{"compound": "W(110) (clean surface)", "system": "bis(ethylcyclopentadienyl)ruthenium adsorbed on a full inhibitor layer of aniline (bound by aniline → C6H6N* + ½ H2; 2.0 per nm²), 1.48 nm² cell", "method": "rev-vdW-DF2//r²SCAN+rVV10", "remark": "not checked against measurements", "adsorption energy for molecular (undissociated) adsorption, negative if favorable [eV]": -0.95}
{"compound": "amorphous HfO2 surface with an OH density of 6.7 nm⁻²", "system": "HfCl4 adsorbed on a full inhibitor layer of benzenethiol (bound by PhSH + OH* → C6H5S* + H2O; 4.2 per nm²), less one molecule per cell,, 1.19 nm² cell", "method": "ωB97M-V//r²SCAN+rVV10", "remark": "not checked against measurements; one patch of a glass that a learned potential made", "adsorption energy for molecular (undissociated) adsorption, negative if favorable [eV]": -1.61}
{"compound": "methylated amorphous SiO2 (a model of SiOCH), with 2.8 Si-CH3 and 1.4 OH per nm²", "system": "RuO4 adsorbed on a full inhibitor layer of butylphosphonic acid (bound by BuPO3H2 + OH* → PC4H10O3* + H2O; 0.7 per nm²), 1.45 nm² cell", "method": "r²SCAN+rVV10", "remark": "not checked against measurements; one patch of a glass that a learned potential made; the slab may have a lower form", "adsorption energy for molecular (undissociated) adsorption, negative if favorable [eV]": -0.43}
{"compound": "amorphous Si3N4, surface groups: 4.3 NH2/nm² + 4.3 NH/nm²", "system": "WCl5 adsorbed on a full inhibitor layer of acetylacetone (enol) (bound by Hacac + NH2* → C5H7O2* + NH3; 3.4 per nm²), 1.16 nm² cell", "method": "rev-vdW-DF2//r²SCAN+rVV10", "remark": "not checked against measurements; one patch of a glass that a learned potential made; the slab has a lower form", "adsorption energy for molecular (undissociated) adsorption, negative if favorable [eV]": -1.56}
{"compound": "amorphous Al2O3 surface with an OH density of 7.2 nm⁻²", "system": "dicarbonyl(methylcyclopentadienyl)(nitrosyl)molybdenum adsorbed on a full inhibitor layer of (dimethylamino)trimethylsilane (bound by SiMe3(NMe2) + H* → SiC3H9* + C2H7N; 2.7 per nm²), less one molecule per cell,, 1.11 nm² cell", "method": "r²SCAN+rVV10", "remark": "not checked against measurements; one patch of a glass that a learned potential made; the slab has a lower form", "adsorption energy for molecular (undissociated) adsorption, negative if favorable [eV]": -0.86}
{"compound": "Ru(0001) (clean surface)", "system": "bis(ethylcyclopentadienyl)ruthenium adsorbed on a full inhibitor layer of C6H6 (bound by C6H6 → C6H6*; 2.5 per nm²), less one molecule per cell,, 1.57 nm² cell", "method": "r²SCAN+rVV10", "remark": "not checked against measurements", "adsorption energy for molecular (undissociated) adsorption, negative if favorable [eV]": -0.95}